crystal; system; functional; remark; result
gas-phase reaction BMe2(NiPr2) → BMe2(NHiPr) + propene; -; ωB97M(2)//PBE0-D3(BJ); not checked against measurements; 298 K reaction enthalpy 52.0 kJ/mol
homogeneous gas reaction InCl3 + SiH2 → In(SiH2Cl)Cl2 (bond insertion); -; CCSD(T)//ωB97X-D3(BJ); -; ΔHr(T = 298 K) -245.8 kJ/mol
ligand redistribution Ta(CH3)3Cl2(g) + BH3(g) → TaH(CH3)2Cl2(g) + BH2CH3(g); -; CCSD(T)//ωB97X-D3(BJ); not checked against measurements; ΔHr(T = 298 K) -12.7 kJ/mol
the gas-phase reaction Ni(MeCp)2 + H2O → Ni(MeCp)(OH) + MeCpH; -; PBE0-D3(BJ); not checked against measurements; "298 K reaction enthalpy 93.2 kJ/mol; entropy of reaction at 298 K and 1 bar 45 J/(mol K)"
the gas-phase protolysis TiBr4 + HN(CH3)2 → Ti(N(CH3)2)Br3 + HBr; -; ωB97M-V//ωB97X-D3(BJ); this method missed its lab check on transition metals' reaction enthalpies; "ΔHr(T = 298 K) 21.3 kJ/mol; reaction Gibbs energy ΔrG at 100 °C and 1 bar 21.8 kJ/mol; reaction Gibbs energy ΔrG at 200 °C and 1 bar 21.9 kJ/mol; reaction Gibbs energy ΔrG at 300 °C and 1 bar 21.9 kJ/mol; reaction Gibbs energy ΔrG at 400 °C and 1 bar 21.8 kJ/mol"
the gas-phase reaction WOCl → WO + Cl; -; optB88-vdW//PBE0-D3(BJ); "spin-orbit coupling is treated only roughly; a ground state's spin is unsure"; ΔHr(T = 298 K) 434.2 kJ/mol
gas-phase reaction Zr(N(CH3)2)4 + cyclo[OSiH2OSiH2] → Zr(OSiH2OSiH2N(CH3)2)(N(CH3)2)3; "second reactant: a molecular model of a siloxane ring of two Si; surface modeled: silica"; PW6B95-D3(BJ)//ωB97X-D3(BJ); "not checked against measurements; the new group bends back onto the metal, which a surface may not allow"; ΔHr(T = 298 K) -195.4 kJ/mol
gas-phase reaction SiH3OCH3 → SiHOCH3 + H2; -; optB88-vdW//PBE0-D3(BJ); not checked against measurements; ΔHr(T = 298 K) 161.7 kJ/mol
ligand redistribution NbF5(g) + Al(CH3)3(g) → Nb(CH3)F4(g) + Al(CH3)2F(g); -; ωB97M-V//ωB97X-D3(BJ); not checked against measurements; "ΔHr(T = 298 K) -43.3 kJ/mol; reaction Gibbs energy ΔrG at 100 °C and 1 bar -50.4 kJ/mol; reaction Gibbs energy ΔrG at 200 °C and 1 bar -52.4 kJ/mol; reaction Gibbs energy ΔrG at 300 °C and 1 bar -54.5 kJ/mol; reaction Gibbs energy ΔrG at 400 °C and 1 bar -56.5 kJ/mol"
gas-phase reaction Al(CH3CH(CH2)CH3)I2 → Al(CH3CH(CH2)CH3)I + I; -; ωB97M(2)//PBE0-D3(BJ); not checked against measurements; ΔHr(T = 298 K) 345.0 kJ/mol
gas-phase reaction Lu(NEtMe)3 → Lu(NHMe)(NEtMe)2 + C2H4; -; PBE0-D3(BJ); not checked against measurements; "298 K reaction enthalpy 99.8 kJ/mol; entropy of reaction at 298 K and 1 bar 183 J/(mol K)"
gas-phase reaction GaMe2(OtBu) → GaMe2(OH) + Me2C=CH2; -; ωB97M(2)//PBE0-D3(BJ); not checked against measurements; 298 K reaction enthalpy 59.6 kJ/mol
gas-phase conversion of SiF4 to SiClF3 via protonolysis by HCl with release of HF; -; ωB97M-V//ωB97X-D3(BJ); -; "ΔHr(T = 298 K) 55.0 kJ/mol; reaction Gibbs energy ΔrG at 100 °C and 1 bar 51.1 kJ/mol; reaction Gibbs energy ΔrG at 200 °C and 1 bar 50.0 kJ/mol; reaction Gibbs energy ΔrG at 300 °C and 1 bar 48.8 kJ/mol; reaction Gibbs energy ΔrG at 400 °C and 1 bar 47.5 kJ/mol"
gas-phase reaction Co(EtCp)2 → Co + [CH3][CH2][C]1[CH][CH][CH][CH]1[CH]1[CH][CH][CH][C]1[CH2][CH3]; -; ωB97M(2)//PBE0-D3(BJ); "not checked against measurements; far from the other functionals; a ground state's spin is unsure"; ΔHr(T = 298 K) 549.2 kJ/mol
the gas-phase reaction RhCl(CO)2 + H2 → RhH(CO)2 + HCl; -; ωB97M-V//PBE0-D3(BJ); not checked against measurements; "298 K reaction enthalpy 71.4 kJ/mol; ΔG_rxn at 298 K and 1 bar 62 kJ/mol; ΔG_rxn at 500 K and 1 bar 56 kJ/mol; ΔG_rxn at 700 K and 1 bar 50 kJ/mol"
gas-phase protolysis Rh(Me-amd)(CO)2 + CH3OH → Rh(CH3O)(CO)2 + HMe-amd; HMe-amd: N,N'-dimethylacetamidine, Me-amd: N,N'-dimethylacetamidinate; ωB97M-V//ωB97X-D3(BJ); this method missed its lab check on transition metals' reaction enthalpies; "ΔHr(T = 298 K) 125.2 kJ/mol; reaction Gibbs energy ΔrG at 100 °C and 1 bar 111.6 kJ/mol; reaction Gibbs energy ΔrG at 200 °C and 1 bar 107.5 kJ/mol; reaction Gibbs energy ΔrG at 300 °C and 1 bar 103.3 kJ/mol; reaction Gibbs energy ΔrG at 400 °C and 1 bar 99.0 kJ/mol"
homogeneous gas reaction SiH2Cl2 + OH → SiHCl2 + H2O (abstraction route); -; ωB97M-V//ωB97X-D3(BJ); -; "ΔHr(T = 298 K) -103.7 kJ/mol; reaction Gibbs energy ΔrG at 100 °C and 1 bar -109.3 kJ/mol; reaction Gibbs energy ΔrG at 200 °C and 1 bar -110.7 kJ/mol; reaction Gibbs energy ΔrG at 300 °C and 1 bar -112.0 kJ/mol; reaction Gibbs energy ΔrG at 400 °C and 1 bar -113.2 kJ/mol"
gas-phase reaction IrCp(CO)2 → Ir(CO)2 + Cp; -; r²SCAN+rVV10//PBE0-D3(BJ); "not checked against measurements; spin-orbit coupling is treated only roughly"; ΔHr(T = 298 K) 392.6 kJ/mol
the gas-phase reaction cyclo[CH2CH2CH2CH2CH2CH2CHCH] → cyclo[CH2CH2CH2CHCHCH2CHCH] + H2; -; PBE0-D3(BJ); not checked against measurements; "ΔHr(T = 298 K) 120.8 kJ/mol; entropy of reaction at 298 K and 1 bar 123 J/(mol K)"
the gas-phase abstraction Ru(EtCp)(dmpd) + OH → Ru(cyclo[C(CHCH3)CHCHCHCH])(dmpd) + H2O; dmpd: 2,4-dimethylpentadienyl; r²SCAN-D4//ωB97X-D3(BJ); the same calculation in ωB97M-V missed its lab check on transition metals' reaction enthalpies; ΔHr(T = 298 K) -127.5 kJ/mol
gas-phase reaction Ru(chd)(CO)2 + Si(OH)2(OSiH3)2 → RuH(OSi(OH)(OSiH3)2)(chd)(CO)2; "second reactant: a molecular model of a geminal silanol; surface modeled: silica; chd: 1,3-cyclohexadiene"; ωB97M-V//ωB97X-D3(BJ) (ωB97X-V for some structures); "not checked against measurements; the new group bends back onto the metal, which a surface may not allow"; "ΔHr(T = 298 K) -44.3 kJ/mol; reaction Gibbs energy ΔrG at 100 °C and 1 bar 36.3 kJ/mol; reaction Gibbs energy ΔrG at 200 °C and 1 bar 58.5 kJ/mol; reaction Gibbs energy ΔrG at 300 °C and 1 bar 80.6 kJ/mol; reaction Gibbs energy ΔrG at 400 °C and 1 bar 102.7 kJ/mol"
gas-phase reaction AlCl2(NiPr2) → AlCl2(NHiPr) + propene; -; PBE0-D3(BJ); not checked against measurements; "298 K reaction enthalpy 69.9 kJ/mol; entropy of reaction at 298 K and 1 bar 193 J/(mol K)"
gas-phase reaction CH3C(O)CHCCH2 → CH2CCHCO + CH3; -; rev-vdW-DF2//PBE0-D3(BJ); not checked against measurements; ΔHr(T = 298 K) 350.0 kJ/mol
the gas-phase reaction Ti(NMe2)4 + SiH4 → TiH(NMe2)3 + SiH3(NMe2); -; r²SCAN-D4//PBE0-D3(BJ); not checked against measurements; 298 K reaction enthalpy 60.7 kJ/mol
gas-phase silylation Ir(acac)(CO)2 + SiH4 → Ir(SiH3)(CO)2 + Hacac; Hacac: acetylacetone (enol), acac: acetylacetonate; PW6B95-D3(BJ)//ωB97X-D3(BJ); not checked against measurements; ΔHr(T = 298 K) 124.7 kJ/mol
gas-phase reaction AlFI2 → AlI2 + F; -; CCSD(T)//PBE0-D3(BJ); not checked against measurements; ΔHr(T = 298 K) 629.0 kJ/mol
the gas-phase oxidative addition RhCl(PF3) + SiH4 → RhH(SiH3)Cl(PF3); -; PW6B95-D3(BJ)//ωB97X-D3(BJ); the same calculation in ωB97M-V missed its lab check on transition metals' reaction enthalpies; ΔHr(T = 298 K) -170.6 kJ/mol
gas-phase reaction BMe2(NEtMe) → BMe2(NHMe) + C2H4; -; CCSD(T)//PBE0-D3(BJ); not checked against measurements; 298 K reaction enthalpy 71.8 kJ/mol
WOCl4 + CO → WCl4 + CO2 (O transfer, gas phase); -; ωB97M-V//ωB97X-D3(BJ); "this method missed its lab check on transition metals' reaction enthalpies; strong spin-orbit coupling is left out"; "ΔHr(T = 298 K) 21.6 kJ/mol; reaction Gibbs energy ΔrG at 100 °C and 1 bar 17.8 kJ/mol; reaction Gibbs energy ΔrG at 200 °C and 1 bar 17.7 kJ/mol; reaction Gibbs energy ΔrG at 300 °C and 1 bar 18.0 kJ/mol; reaction Gibbs energy ΔrG at 400 °C and 1 bar 18.5 kJ/mol"
ligand redistribution TiBr4(g) + AlCl3(g) → TiBr3Cl(g) + AlBrCl2(g); -; PBE0-D3(BJ)//ωB97X-D3(BJ); not checked against measurements; ΔHr(T = 298 K) 1.3 kJ/mol
gas-phase oxidative addition of NH3 to MoCl4 to form MoH(NH2)Cl4; -; PBE0-D3(BJ)//ωB97X-D3(BJ); "the same calculation in ωB97M-V missed its lab check on transition metals' reaction enthalpies; a species has a lower, rearranged form"; ΔHr(T = 298 K) 104.9 kJ/mol
gas-phase reaction cyclo[CH2CH2CH2CH2CH2CH2CH2CH2] → cyclo[CH2CH2CH2CH2CH2CH2CHCH] + H2; -; ωB97M(2)//PBE0-D3(BJ); not checked against measurements; ΔHr(T = 298 K) 122.3 kJ/mol